| compound | space group | method | result |
|---|---|---|---|
| Sr$_{2}$PtGa | R3m | r²SCAN | bulk elastic modulus 25 GPa |
| KNa$_{2}$BN$_{2}$ | I4/mmm | r²SCAN | E$_{f}$ -0.7 eV per atom |
| LiSr$_{2}$ReN$_{4}$ | P2$_{1}$/m | HSE | calculated E$_{g}$ 2.9 eV |
| SrAs$_{2}$S$_{4}$ | P1 | DD-r2SCANH with spin-orbit coupling | calculated E$_{g}$ 2.5 eV |